Computed values

Q: What does DFT (PBEsol) give for HfRuCuSi$_{2}$ [I$\bar{4}$m2] (+0.75% biaxial strain in the (001) plane)?
A: The density of states within about 0.2 eV of the Fermi level is 0.645 states/eV per atom, the energy relative to the unstrained cell is 1.128 meV/atom and the mean in-plane stress, positive in tension is 1.696 GPa.

Q: What does r2SCAN+rVV10 give for TiMoSi [P-62m] (remark: doubtful: the average over energy may be far from the value at the Fermi level itself, and can even change the other way)?
A: The density of states within about 0.2 eV of the Fermi level is 0.861 states/eV per atom.

Q: What does OFR2 give for SnGe6C [P3m1] (+2.25% uniaxial strain along [0001])?
A: The density of states within about 0.2 eV of the Fermi level is 0.201 states/eV per atom, the energy relative to the unstrained cell is 5.333 meV/atom and the uniaxial stress, positive in tension is 3.557 GPa.

Q: What does r2SCAN meta-GGA give for TaW$_{3}$ [Immm]?
A: The density of states within about 0.2 eV of the Fermi level is 0.340 states/eV per atom, the mean Fermi velocity is 8.053 10⁵ m/s, the Drude plasma energy (mean over directions) is 6.567 eV and the resistivity times mean free path, ρλ (mean over directions) is 10.91 10⁻¹⁶ Ω m².

Q: What does HSE06 hybrid DFT give for Zr$_{3}$Rh$_{2}$AuAl$_{3}$ [P$\bar{6}$2m] (remark: doubtful: the average over energy may be far from the value at the Fermi level itself, and can even change the other way)?
A: The density of states within about 0.2 eV of the Fermi level is 0.192 states/eV per atom.

Task: estimate the revTPSS result for HfZn$_{3}$ [Pm$\bar{3}$m].
Answer: density of states within about 0.2 eV of the Fermi level 0.581 states/eV per atom and mean Fermi velocity 4.879 10⁵ m/s

Q: What does HISS give for Ti$_{4}$GePN$_{2}$ [P$\bar{6}$m2]?
A: The density of states within about 0.2 eV of the Fermi level is 0.307 states/eV per atom.

Q: What does rVV10 give for Sn$_{3}$Se$_{4}$Te$_{2}$ [P$\bar{3}$m1] (+0.8% uniaxial strain along [11-20]) (remark: doubtful: it relaxed to a cell whose proportions differ from the given one's by over 8%)?
A: The density of states within about 0.2 eV of the Fermi level is 0.393 states/eV per atom, the energy relative to the unstrained cell is 0.257 meV/atom and the uniaxial stress, positive in tension is 0.346 GPa.

Task: estimate the r2SCAN+SOC result for ZrMoC2 [R3m].
Answer: density of states within about 0.2 eV of the Fermi level 0.068 states/eV per atom

Q: What does DFT (PBEsol) give for La$_{2}$AgAl$_{7}$ [P$\bar{4}$m2]?
A: The density of states within about 0.2 eV of the Fermi level is 0.306 states/eV per atom, the shear modulus (Hill average) is 38.09 GPa, the Young's modulus (Hill average) is 98.22 GPa, the elastic constant C11 is 117.0 GPa, the elastic constant C12 is 46.11 GPa and the elastic constant C13 is 61.05 GPa.

Q: What does r2SCAN meta-GGA give for TaRhCu4 [F-43m]?
A: The density of states within about 0.2 eV of the Fermi level is 0.293 states/eV per atom and the resistivity times mean free path, ρλ (mean over directions) is 37.25 10⁻¹⁶ Ω m².

Task: estimate the rVV10 result for TaWS2Te2 [P3m1].
Answer: density of states within about 0.2 eV of the Fermi level 0.587 states/eV per atom, shear modulus (Hill average) 21.85 GPa, Young's modulus (Hill average) 56.62 GPa, elastic constant C11 145.2 GPa, elastic constant C12 36.35 GPa and elastic constant C13 13.58 GPa

Task: estimate the WC result for In$_{3}$P$_{2}$ [R$\bar{3}$m].
Answer: density of states within about 0.2 eV of the Fermi level 0.267 states/eV per atom

Task: estimate the HSE06 hybrid DFT result for ZrTiSi [Ima2].
Answer: density of states within about 0.2 eV of the Fermi level 0.355 states/eV per atom

Q: What does LDA (VWN) give for CoPt8 [I4/mmm]?
A: The density of states within about 0.2 eV of the Fermi level is 1.466 states/eV per atom, the spin polarisation near the Fermi level is -34.95 % and the largest spin moment on one atom is 2.086 μB.

Q: What does optB88-vdW give for WMoSn [I4/mmm] (-0.5% biaxial strain in the (001) plane)?
A: The density of states within about 0.2 eV of the Fermi level is 0.341 states/eV per atom.

Task: estimate the OFR2 result for Hf$_{4}$N$_{3}$ [I4/mmm] (on the lattice of Nb4N3).
Answer: density of states within about 0.2 eV of the Fermi level 0.439 states/eV per atom

Q: What does HSE06 hybrid DFT give for NbMo$_{2}$C$_{2}$ [R$\bar{3}$m]?
A: The density of states within about 0.2 eV of the Fermi level is 0.391 states/eV per atom, the shear modulus (Hill average) is 121.2 GPa, the Young's modulus (Hill average) is 321.2 GPa, the elastic constant C11 is 561.7 GPa, the elastic constant C12 is 176.7 GPa and the elastic constant C13 is 197.1 GPa.

Q: What does HSE06 hybrid DFT give for AuCu$_{3}$Zn$_{4}$ [P4/mmm] (+4.5% shear strain between [100] and [001])?
A: The density of states within about 0.2 eV of the Fermi level is 0.208 states/eV per atom.

Task: estimate the r2SCAN+rVV10 result for Sc$_{4}$PdNi$_{2}$Cu [R$\bar{3}$m].
Answer: density of states within about 0.2 eV of the Fermi level 0.610 states/eV per atom

Q: What does r2SCAN meta-GGA give for TaNbSi$_{2}$C$_{4}$ [P3m1] (-1.5% biaxial strain in the (10-10) plane)?
A: The density of states within about 0.2 eV of the Fermi level is 0.332 states/eV per atom, the energy relative to the unstrained cell is 7.816 meV/atom and the mean in-plane stress, positive in tension is -7.000 GPa.

Q: What does HSE12 give for Zr2Ru3GeSi3 [Amm2] (on the lattice of Zr2Ru3PdSi3)?
A: The density of states within about 0.2 eV of the Fermi level is 0.305 states/eV per atom.

Task: estimate the optB88-vdW result for Ti$_{4}$BN$_{3}$ [Pm$\bar{3}$m].
Answer: density of states within about 0.2 eV of the Fermi level 0.372 states/eV per atom

Q: What does r2SCAN meta-GGA give for Sc$_{2}$Ag$_{3}$ [I4/mmm] (at 2.5 GPa)?
A: The density of states within about 0.2 eV of the Fermi level is 0.607 states/eV per atom.

Q: What does MS1 give for Y$_{2}$ZnNi$_{3}$ [R$\bar{3}$m]?
A: The density of states within about 0.2 eV of the Fermi level is 0.659 states/eV per atom.

Task: estimate the revTPSS result for Ta$_{3}$Co [P4/mmm].
Answer: density of states within about 0.2 eV of the Fermi level 0.906 states/eV per atom and mean Fermi velocity 3.854 10⁵ m/s

Task: estimate the DFT-LDA result for Ti$_{2}$Zn [P$\bar{6}$2m] (on the lattice of Ti2Al).
Answer: density of states within about 0.2 eV of the Fermi level 1.515 states/eV per atom

Task: estimate the DFT (PBEsol) result for WGe [P4/nmm].
Answer: density of states within about 0.2 eV of the Fermi level 0.196 states/eV per atom and mean Fermi velocity 4.543 10⁵ m/s

Task: estimate the HSE06 hybrid DFT result for LuNi$_{2}$Si$_{2}$ [I4/mmm].
Answer: density of states within about 0.2 eV of the Fermi level 0.403 states/eV per atom

Task: estimate the TM result for PdPtH6 [R-3] (+0.8% biaxial strain in the (10-10) plane).
Answer: density of states within about 0.2 eV of the Fermi level 0.146 states/eV per atom, energy relative to the unstrained cell 0.053 meV/atom and mean in-plane stress, positive in tension 0.523 GPa

Q: What does WC give for Zr$_{2}$Ru$_{3}$PdSi$_{3}$ [Amm2]?
A: The density of states within about 0.2 eV of the Fermi level is 0.682 states/eV per atom.

Q: What does DFT-LDA give for LuZn$_{2}$In [Fm$\bar{3}$m]?
A: The density of states within about 0.2 eV of the Fermi level is 0.223 states/eV per atom, the mean Fermi velocity is 5.727 10⁵ m/s, the shear modulus (Hill average) is 26.71 GPa, the Young's modulus (Hill average) is 72.33 GPa, the elastic constant C11 is 110.7 GPa and the elastic constant C12 is 68.72 GPa.